HSE06 run on C (Fd-3m), Ag on C's site finished: transition level above valence band (-1/-2) = 4.44 eV, transition level below conduction band (-1/-2) = 0.86 eV
r²SCAN+rVV10 with HSE06 band edges run on monoclinic Zr3Sn2Se8 (C2/m), antimony on the tin site finished: unpaired electrons (charge +1) = 0.00, unpaired electrons (charge 0) = 1
r²SCAN with HSE06 band edges run on monoclinic Ag2MgSiSe3S (Cm), nitrogen on the sulfur site, in the growth limit that most favours this defect (remark: further charges may be stable) finished: formation energy with Fermi level in mid gap = 2.20 eV
r2SCAN run on hexagonal LiSmGe (P-62m), (0001) surface plane, outermost layer Sm3Ge, subsurface Li3Ge2 finished: work function = 3.3 eV
r2SCAN run on Ag2Au3Ga2 (C2/m), (31-1) surface, ending in AuGa over Ag finished: outer atoms move out from slab middle (Au) = -0.13 Å, outer atoms move out from slab middle (Ga) = 0.04 Å
r2SCAN run on monoclinic AgGaSeS (Cc), (110) surface plane, outermost layer Ag, subsurface Se, from the bulk band edges finished: ionization potential = 5.5 eV
r2SCAN run on CaBe2Ge2-type SrPd2Sb2, Mn at infinite dilution (remark: it replaces Pd; with a chemical potential of -0.84 eV for the replaced atom) finished: heat of solution from its element = -0.32 eV
r2SCAN run on hexagonal Ru7B3 (P63mc), (10-10) surface plane, outermost layer Ru, subsurface 2 Ru finished: outer atoms move out from slab middle (Ru) = -0.22 Å
HSE06 run on molybdenite (MoS2) (P63/mmc), nitrogen-vacancy pair (N_S–V_Mo) (remark: the host may rearrange around N_S–v_Mo(-3); N_S–v_Mo(-3) may not be converged; N_S–v_Mo can rearrange into a lower defect) finished: binding energy (positive if they attract) (N_S(-1) + v_Mo(-2) → N_S–v_Mo(-3)) = -0.41 eV
HSE06 run on monoclinic Sr2Mg(BO3)2 (C2/m), (20-1) surface plane, outermost layer BO, subsurface Sr, from the bulk band edges finished: electron affinity = 0.3 eV
r2SCAN run on monoclinic SrCuP2O7 (P21/c), neutral vacancy on the strontium sublattice, in the strontium-rich limit finished: unrelaxed formation energy = 12.08 eV
r²SCAN+rVV10 run on monoclinic Hg2SnS2Br2 (P21/c), (10-2) surface plane, outermost layer S, subsurface Hg, S and Sn finished: surface energy = 0.2 J/m2
HSE06 run on monoclinic SbS2 (C2/m), (310) surface plane, outermost layer S, subsurface Sb, from the bulk band edges finished: electron affinity = 4.3 eV
HSE06 run on olivine-type Mg2GeS4, vacancy on the germanium sublattice (remark: further charges may be stable) finished: transition level above valence band (-2/-4) = 2.80 eV, transition level below conduction band (-2/-4) = 0.69 eV
r2SCAN run on strontianite (SrCO3) (Pnma), (101) surface, ending in 2 O over SrC, from the bulk band edges finished: electron affinity = 0.7 eV
r²SCAN with HSE06 band edges run on tetragonal YOF (P4/nmm), O on F's site (remark: further charges may be stable) finished: zero phonon line (electron capture at charge 0) = 5.24 eV, relaxation energy (electron capture at charge 0) = 1.45 eV, mean phonon energy (electron capture at charge 0) = 45 meV, lower bound on the Huang Rhys factor (electron capture at charge 0) = 32.1, classical barrier to nonradiative capture (electron capture at charge 0) = 2.46 eV, emission peak if radiative (electron capture at charge 0) = 3.78 eV